Computed values

| Formula | Symmetry | System | Method | Result | lab value |
|---|---|---|---|---|---|
| Sb₂Te₃ | Pnma | temperature: 300 | Boltzmann equation in r2SCAN+rVV10 | mean lattice thermal conductivity at 300 K by the Boltzmann equation in r2SCAN 0.90 W/(m K); mean width of the phonons, as a share of their frequency, at 300 K by the Boltzmann equation in r2SCAN 3.09 %; share of the lattice thermal conductivity that is tunnelling between modes at 300 K by the Boltzmann equation in r2SCAN 14.45 % | Sb2Te3 (R-3m): thermal conductivity 1.63 W/(m K) (300 K, p-type) |
| RbAg2Au3 | P6/mmm | - | r2SCAN meta-GGA | density 11.26 g/cm³; energy above competing phases 41 meV/atom; states at Fermi level 0.25 per eV per atom | - |
| Li₂MgGa | P4/nmm | - | r2SCAN, for the best-conducting or the mean polarisation | energy of the lowest plasmon for the best-conducting or the mean polarisation 1.77 eV | - |
| BiRhSe | P2₁3 | temperature: 600, bands: hse06, carriers: electrons, doping: 19 | perturbation theory (r2SCAN) | electronic permittivity, as AMSET was given it 26.8 | - |